| Formula | Symmetry | Method | Shear modulus (Hill average) [GPa] | Young's modulus (Hill average) [GPa] | Elastic constant C11 [GPa] | Elastic constant C12 [GPa] | Elastic constant C13 [GPa] | Elastic constant C33 [GPa] |
|---|---|---|---|---|---|---|---|---|
| SiC3 | P-4m2 | PET-OMat-S (machine-learned potential) | 244.9 | 561.1 | 606.1 | 17.11 | 123.6 | 649.1 |